According to r²SCAN, K3Cu3P2 (R-3m) has a ΔE_f of -0.4 eV per atom.